First-principles data

compound; case; theory; remark; core-level Hf 4f7/2 binding-energy shift (relative to the substrate's own line) [eV]; initial-state part of the Hf 4f7/2 shift (relative to the substrate's own line) [eV]; final-state (screening) part of the Hf 4f7/2 shift (relative to the substrate's own line) [eV]
fluorinated monoclinic HfO2(001), with 7.6 bridging F per nm²; "surface Hf atom (bonded to 5 O and 2 F, and to O of the adsorbate; 1.4 Å below the adsorbate-free surface's top heavy atom) beside adsorbed atomic O, coverage 0.95 per nm²"; r2SCAN ΔSCF on r2SCAN+rVV10 geometries; "its lab check passed, but had no case like this; one of several forms of this termination; the surface is metastable, as it has a lower form; less sure for a transition metal in a compound"; 0.45; 0.20; 0.25